First-principles data

Compound, Symmetry, Method, Volumetric mass density [g/cm^3], Mean nearest-neighbour distance [Å], a-axis lattice constant [Å], c-axis lattice parameter [Å], Mean interatomic distance between arsenic and its 4 nearest neighbouring atoms [Å]
CaAsS3, R-3, HSE06+D3, 2.722, 2.293, 6.623, 20.34, 2.214